Bi2Sb2S3Te3, sheet by DFT-r2SCAN -> E_vac − E_CBM 4.64 eV